First-principles data

formula & case & theory & remark & result \\
\hline
gaseous TeMe(iPr) & - & PBE0-D3(BJ) & - & μ 1.54 D; HOMO eigenvalue -5.63 eV; calculated HOMO-LUMO energy gap 5.11 eV; ZPVE 341.6 kJ/mol; standard molar entropy at 298 K 377 J/(mol K); harmonic frequency of the mode with the highest IR intensity 3031 1/cm \\
gaseous ZrCl3 & - & PBE0-D3(BJ) & - & μ 0.00 D; HOMO eigenvalue -6.25 eV; calculated HOMO-LUMO energy gap 3.61 eV; ZPVE 8.6 kJ/mol; standard molar entropy at 298 K 342 J/(mol K); harmonic frequency of the mode with the highest IR intensity 423 1/cm \\
isolated neutral Tc–La atom pair & lowest electronic state found, positive when La carries the partial positive charge & scalar-relativistic r²SCAN & - & dipole moment function μ(R) at R = 0.35 Å -4.56 D; dipole moment function μ(R) at R = 0.4 Å -4.65 D; dipole moment function μ(R) at R = 0.45 Å -3.75 D; dipole moment function μ(R) at R = 0.5 Å -2.38 D; dipole moment function μ(R) at R = 0.6 Å -1.91 D; dipole moment function μ(R) at R = 0.7 Å -0.28 D \\
gaseous Ni(CH3O)Cp & - & ωB97X-D3(BJ) & - & μ 1.29 D \\
isolated neutral Ar–Te atom pair & lowest electronic state found, positive when Te carries the partial positive charge & scalar-relativistic r²SCAN & - & dipole moment function μ(R) at R = 1.2 Å -4.47 D; dipole moment function μ(R) at R = 1.3 Å -4.49 D; dipole moment function μ(R) at R = 1.4 Å -4.40 D; dipole moment function μ(R) at R = 1.5 Å -4.25 D; dipole moment function μ(R) at R = 1.6 Å -4.09 D; dipole moment function μ(R) at R = 1.8 Å -3.74 D \\
gaseous ZnMe2(SMe2) & name: (dimethyl sulfide)dimethylzinc & ωB97M-V without VV10//ωB97X-D3(BJ) & - & dipole moment μ 3.11 D \\
gaseous CH3CHCHCCH & - & PBE0-D3(BJ) & - & molecular dipole moment 0.92 D; energy of the highest occupied molecular orbital (HOMO) -6.86 eV; calculated HOMO–LUMO energy gap 6.12 eV; zero-point vibrational energy 235.4 kJ/mol; standard molar entropy at 298 K 311 J/(mol K) \\
isolated neutral P–Sb atom pair & lowest electronic state found, positive when Sb carries the partial positive charge & scalar-relativistic r²SCAN & the basis may hold a barely bound electron too tightly & dipole moment function μ(R) at R = 0.4 Å -1.92 D \\
gaseous C10H36N10Si2 (SMILES CN(C)N[SiH](NN(C)C)N(N(C)C)[SiH](NN(C)C)NN(C)C) & from the crystal with space group P-1, 4 formula units per primitive cell & rev-vdW-DF2 & - & μ 1.45 D; mean Si–N bond distance 1.732 angstrom \\
gaseous Al(NH2)(NMe2)2 & - & PBE0-D3(BJ) & - & μ 0.39 D; HOMO eigenvalue -5.87 eV; calculated HOMO-LUMO energy gap 5.47 eV; ZPVE 499.7 kJ/mol; standard molar entropy at 298 K 445 J/(mol K); harmonic frequency of the mode with the highest IR intensity 2968 1/cm \\
an isolated pair of neutral Sb and Pb atoms & lowest electronic state found, positive if the Pb end is positive & scalar-relativistic r²SCAN & - & dipole moment function μ(R) at R = 0.4 Å -1.97 D; dipole moment function μ(R) at R = 0.45 Å 0.58 D; dipole moment function μ(R) at R = 0.5 Å 0.67 D; dipole moment function μ(R) at R = 0.6 Å 0.22 D; dipole moment function μ(R) at R = 0.7 Å -0.49 D; dipole moment function μ(R) at R = 0.8 Å 0.46 D \\
gaseous HfF3Cl & name: chlorotrifluorohafnium & ωB97M-V without VV10//ωB97X-D3(BJ) & - & dipole moment μ 0.06 D \\
gaseous GaCl3(thf) & thf: tetrahydrofuran & PBE0-D3(BJ) & - & μ 6.74 D; HOMO eigenvalue -8.57 eV; calculated HOMO-LUMO energy gap 7.78 eV; ZPVE 324.3 kJ/mol; standard molar entropy at 298 K 462 J/(mol K); harmonic frequency of the mode with the highest IR intensity 888 1/cm \\
gaseous AlBrI & name: bromoiodoaluminium & ωB97M-V without VV10//ωB97X-D3(BJ) & - & dipole moment μ 1.42 D \\
gaseous Zn(SiMe3)2 & name: bis(trimethylsilyl)zinc & ωB97M-V without VV10//ωB97X-D3(BJ) & - & dipole moment μ 0.00 D \\
gaseous SiH3Cl & name: chlorosilane & ωB97M-V without VV10//ωB97X-D3(BJ) & - & dipole moment μ 1.27 D; mean electronic polarisability at zero frequency 6.28 Å³ \\